Calculated properties

Rb2AuCdO (P2_1/m) by r2SCAN+rVV10 -> ε_2^inter(3 eV) 5.0, ε_2^inter(5 eV) 2.9
ScPdIn2 (I4/mmm) by DFT-r2SCAN -> ε_2^inter(3 eV) 14, ε_2^inter(5 eV) 6.6
AuSn5 (Cmmm) by DFT-r2SCAN -> ε_2^inter(3 eV) 8.5, ε_2^inter(5 eV) 2.6
La2Pd3P4 (P-4m2) by DFT-r2SCAN -> ε_2^inter(0.5 eV) 22, ε_2^inter(0.75 eV) 22, ε_2^inter(1 eV) 14, ε_2^inter(1.25 eV) 15, ε_2^inter(1.5 eV) 12, ε_2^inter(2 eV) 11
Ba3Cu4Si2 (C2/m) by DFT-r2SCAN -> ε_2^inter(3 eV) 7.6, ε_2^inter(5 eV) 4.9
Y3ZrSb4 (Cmmm) by r2SCAN+rVV10 -> ε_2^inter(0.5 eV) 6.9, ε_2^inter(0.75 eV) 7.9, ε_2^inter(1 eV) 9.0, ε_2^inter(1.25 eV) 9.5, ε_2^inter(1.5 eV) 10, ε_2^inter(2 eV) 13
Ba3Pt2In3 (Cmcm) by DFT-r2SCAN -> ε_2^inter(3 eV) 9.2, ε_2^inter(5 eV) 3.4
Ca2MgZn3In4 (P-4m2) by DFT-r2SCAN -> ε_2^inter(3 eV) 15, ε_2^inter(5 eV) 3.9
La4RhIrSe2 (P2/m) by r2SCAN+rVV10 -> ε_2^inter(3 eV) 12, ε_2^inter(5 eV) 9.2
MgZrSb2 (Imm2) by r2SCAN+rVV10 -> ε_2^inter(3 eV) 12, ε_2^inter(5 eV) 10
La6Pt2Se3S (C2/m) by r2SCAN+rVV10 -> ε_2^inter(3 eV) 3.6, ε_2^inter(5 eV) 7.7
Ba4CaAl5Sn (P-6m2) by DFT-r2SCAN -> ε_2^inter(3 eV) 14, ε_2^inter(5 eV) 4.5
La2RhAgZn4 (Amm2) by DFT-r2SCAN -> ε_2^inter(3 eV) 12, ε_2^inter(5 eV) 6.4
CaY3Ir8 (R3m) by DFT-r2SCAN -> ε_2^inter(3 eV) 15, ε_2^inter(5 eV) 5.8
Ni6Cu5Sb (P2/m) by DFT-r2SCAN -> ε_2^inter(0.5 eV) 70, ε_2^inter(0.75 eV) 44, ε_2^inter(1 eV) 38, ε_2^inter(1.25 eV) 32, ε_2^inter(1.5 eV) 25, ε_2^inter(2 eV) 17
LaIrSn3 (Pmn2_1) by DFT-r2SCAN -> ε_2^inter(3 eV) 17, ε_2^inter(5 eV) 9.2